Calculated properties

cobalt(II) fluoride (#225) by r2SCAN+U -> B<sub>0</sub> 139 GPa [experiment: CoF2 (P42/mnm): bulk modulus = 102 GPa]
dysprosium titanate (#12) by B3LYP -> formation energy from the elements -3.70 eV per atom
Hg<sub>2</sub>ZnO<sub>3</sub> (#7) by PET-MAD, harmonic, on a structure that the potential relaxed and DFT didn't -> frequency of the softest zone-centre optic mode with a machine-learning interatomic potential (negative when imaginary) 9 cm^-1, MLIP highest zone-center phonon frequency without the non-analytical correction 632 cm^-1, lowest cell-doubling zone-boundary phonon frequency (MLIP, imaginary modes shown as negative) 4 cm^-1, frequency of the most unstable phonon mode with a machine-learned interatomic potential (negative, or 0 if all modes are stable) 0 cm^-1, highest phonon frequency from a machine-learned interatomic potential 632 cm^-1, average vibrational frequency calculated with a machine-learned force field 259 cm^-1
Mg<sub>9</sub>Tc(CN<sub>2</sub>)<sub>10</sub> (#164) by r2SCAN meta-GGA (remark: the magnetic order is undecided) -> maximum local magnetic moment 0.78 Bohr magnetons, net magnetization 0.03 T, spin polarization ratio at the Fermi energy (absolute value) 100 %, energy change from FM to the most stable non-FM ordering 0.0 meV per magnetic atom
MgCrC2O6 (C2/c) by r2SCAN+U+rVV10 -> V/N 11.1 Å³/atom
GaTi<sub>3</sub>N<sub>4</sub> (#156) by r2SCAN meta-GGA -> mass per unit volume 5.63 g/cm3, formation energy with respect to competing phases 43 meV atom⁻¹, atomization energy per atom 6.08 eV per atom, N(E<sub>F</sub>) 0.32 per eV per atom
iron ditelluride (#164), double counting: fixed, bands: r2scan, kelvin: 600 by r2SCAN+DMFT at 600 K with a fixed double counting -> relative DMFT spectral weight of the magnetic ions at the poorer gap edge (taken as 0 for no gap or a gap set by a wide band) 0.00 %
BaNi<sub>9</sub> (#147) by r2SCAN meta-GGA -> formation energy from the elements 0.04 eV per atom
Cs<sub>2</sub>AuI (#225), start: r²SCAN by GW (G₀W₀@r2SCAN) -> calculated E<sub>gap</sub> 4.92 eV
wurtzite magnesium telluride (#186), (10-10) face by r2SCAN+rVV10 -> ionization potential (IP) 6.08 eV
TaNF<sub>2</sub> (#11) by r2SCAN+rVV10 -> calculated E<sub>gap</sub> 2.98 eV
Pt2PdGa (I4/mmm) by DFT (PBEsol) -> formation energy from the elements -0.41 eV per atom